{"formula": "monoclinic CaPuO2Br", "sg": "P21/m", "xc": "r²SCAN+U", "calculated energy gap [eV]": 1.65}
{"formula": "orthorhombic TlBi3O4I2", "sg": "Amm2", "xc": "HSE06", "calculated energy gap [eV]": 2.36}
{"formula": "monoclinic NaFeZr2F11", "sg": "C2/m", "xc": "HSE06", "calculated energy gap [eV]": 3.80}
{"formula": "monoclinic AgBr2Cl", "sg": "Cm", "xc": "HSE06", "calculated energy gap [eV]": 1.71}
{"formula": "cubic ThIrBi", "sg": "F-43m", "xc": "HSE06", "calculated energy gap [eV]": 0.00}
{"formula": "KAc(SeO3)2", "sg": "R-3", "xc": "HSE06", "calculated energy gap [eV]": 5.70}
{"formula": "orthorhombic CuNiMnSe4", "sg": "Imma", "xc": "HSE06", "calculated energy gap [eV]": 0.00}
{"formula": "Zr3RuS6", "sg": "R-3", "xc": "HSE06", "calculated energy gap [eV]": 0.00}